First-principles data

| Compound | Symmetry | Theory | Remark | Result | observed |
|---|---|---|---|---|---|
| FeCo₄ | #166 | hybrid DFT (HSE06) | - | magnetization M 2.1 μB per atom | Fe0.2Co0.8 (alloy): saturation moment per atom 1.95 μB |
| VLiSe₂ | #160 | mBJ | - | calculated bandgap energy 0.5 eV | - |
| C7H8N4Se | P21 | HSE06+D3(BJ) | - | calculated lowest direct band-gap energy E_dir 3.295 eV; direction-averaged hole mass mh (harmonic mean) 4.071 m0 | - |
| CoMoSi | #62 | mBEEF | doubtful: it includes the strain energy of another functional's geometry | ΔHf -0.4 eV atom⁻¹ | - |
| TiMg₈Si₃Se₁₆ | #6 | GW (G0W0@r²SCAN) | - | calculated lowest direct band-gap energy E_dir 3.430 eV | - |
| NiTa | #221 | PET-OMat-S (machine-learned potential) | without LO-TO splitting | highest phonon wavenumber at q = 0 (without LO–TO splitting) 143 cm-1 | - |
| CsIF6 | R-3m | MN12-L | - | optical transition energy (median) 8.887 eV | - |
| Ni₄S | #114 | DFT (PBEsol) | - | elastic constant C33 295.1 GPa; elastic constant C44 70.48 GPa; frequency of the highest optical mode at Γ in the computed cell 406.4 cm-1; Poisson's ratio (Hill) 0.344; vL (polycrystal) 6.053 km/s; speed of sound (shear waves, polycrystal) 2.952 km/s | - |